Calculated properties

* RbHB₂P₂O₉ (P2₁/c, no. 14): r2SCAN meta-GGA formation energy -2.37 eV atom⁻¹
* In₂IrBa₈ (C2/m, no. 12): r2SCAN meta-GGA formation energy -0.28 eV atom⁻¹
* Rb3KF4 (Pm-3m): r2SCAN meta-GGA formation energy -2.87 eV atom⁻¹
* Cu₂Pd₃Ba (P6/mmm, no. 191): r2SCAN meta-GGA formation energy -0.38 eV atom⁻¹
* TaLaN₂ (Pnma, no. 62): r2SCAN meta-GGA formation energy -1.46 eV atom⁻¹
* C₁₁H₂₁AlO₆ (P-1, no. 2): r2SCAN+rVV10 formation energy -0.45 eV atom⁻¹
* KHC₅O₄S₂ (P2₁/c, no. 14): r2SCAN+rVV10 formation energy -0.73 eV atom⁻¹
* GaInIr (P-62m, no. 189): r2SCAN meta-GGA formation energy -0.33 eV atom⁻¹